Computed values

Formula, Space group, Functional, Result
monoclinic Y₅Ga₃, C2/m, r2SCAN, "solar absorptivity of a planar surface 47 %; localized surface plasmon resonance quality factor −ε1/ε2 at 633 nm 0.05; R at 633 nm 50 %; visible light transmission (VLT) at 10 nm film thickness 32 %; variation of reflectance R with polarisation at 633 nm 5 points; Ep,mid/Ep,max of the three principal plasma energies 0.66"
orthorhombic Lu₃CuC₄, Immm, r2SCAN, solar absorptivity of a planar surface 52 %; localized surface plasmon resonance quality factor −ε1/ε2 at 633 nm 0.00; R at 633 nm 44 %; visible light transmittance of a 10 nm thick film 42 %
orthorhombic Mg₂In₃Te₅, Immm, r2SCAN+rVV10, solar absorptivity of a planar surface 56 %; localized surface plasmon resonance quality factor −ε1/ε2 at 1064 nm 0.40; R at 1064 nm 44 %; visible light transmission (VLT) at 10 nm film thickness 31 %; variation of reflectance R with polarisation at 1064 nm 71 points
KNi2Te2, I4/mmm, r2SCAN, "solar absorptivity of a planar surface 65 %; localized surface plasmon resonance quality factor −ε1/ε2 at 633 nm 0.00; R at 633 nm 27 %; visible light transmission (VLT) at 10 nm film thickness 55 %; variation of reflectance R with polarisation at 633 nm 3 points; Ep,mid/Ep,max of the three principal plasma energies 1"